[r2SCAN molecular dynamics] Si(111), with one H on each top Si atom, then modified (H replaced by F: 5.2 per nm²), recoil ejection of SiF from the surface, kick along the outward normal to the group SiF as a whole, which has 3 Si-Si bonds to the surface and whose Si lies 1.62 Å below the highest atom, 1.15 nm² cell at 0 K, one trajectory after a recoil of 7.459 eV: ΔPE at 10.3 fs = 1.05 eV, ΔPE at 20.8 fs = 2.95 eV, ΔPE at 34.3 fs = 4.69 eV, ΔPE at 52.3 fs = 5.40 eV, ΔPE at 76.3 fs = 6.14 eV, ΔPE at 106.3 fs = 6.69 eV